DFT results

Task: estimate the GGA-PBEsol result for the (100) surface of YbCr2Si2 (I4/mmm) (5.6 Å film) (remark: doubtful).
Answer: net magnetization 0.46 μ_B/atom

Task: estimate the r²SCAN result for Ni9Ag2AuC3 (P-3m1).
Answer: net magnetization 0.19 μ_B/atom

Q: What does GGA-PBEsol give for Ni3Cu (100) (Imm2) (6.1 Å film)?
A: The net magnetization is 0.46 μ_B/atom.

Task: estimate the r²SCAN result for Fe3Pd4Ni (I4/mmm).
Answer: net magnetization 1.45 μ_B/atom

Q: What does GGA-PBEsol give for UPdGa (10-10) (P-62m) (17.6 Å film)?
A: The net magnetization is 0.77 μ_B/atom.

Task: estimate the GGA-PBEsol result for a (100) film of V2Al3 (about 9 Å thick ({310} on the underlying cubic axes), with Sn for the outermost Al).
Answer: net magnetization 0.11 μ_B/atom

Q: What does HISS give for the (11-20) surface of BaCo2F6 (P-31m) (5.3 Å film)?
A: The net magnetization is 0.67 μ_B/atom.

Q: What does HISS give for the (110) surface of Co2Pt (I4/mmm) (9.3 Å film) (remark: doubtful: the cells may be in different spin or electronic states, so their differences needn't come from the stated change)?
A: The net magnetization is 1.53 μ_B/atom.

Task: estimate the GGA-PBEsol result for HfTiZr4Ga4 (P4/m).
Answer: net magnetization 0.13 μ_B/atom

Q: What does r2SCAN+rVV10 give for AgMnO2 (100) (C2/m) (10.7 Å film) (remark: not the ground state)?
A: The net magnetization is 1.00 μ_B/atom.

Task: estimate the r2SCAN+rVV10 result for WCo2Pt (100) (I-4m2) (3.7 Å film).
Answer: net magnetization 0.94 μ_B/atom

Q: What does LDA give for Fe3Al2Ge (P63/mmc)?
A: The net magnetization is 0.78 μ_B/atom.

Task: estimate the HSE result for a two-dimensional structure of CrSeBr (P3m1) (3 layers).
Answer: net magnetization 1.00 μ_B/atom

Task: estimate the GGA-PBEsol result for Fe5Ni6Ge (Immm).
Answer: net magnetization 1.29 μ_B/atom

Task: estimate the HISS result for FeCoZn (I4mm) (remark: doubtful: the cells may be in different spin or electronic states, so their differences needn't come from the stated change).
Answer: net magnetization 1.60 μ_B/atom

Task: estimate the LDA result for Mn2IrAl (F-43m).
Answer: net magnetization 1.59 μ_B/atom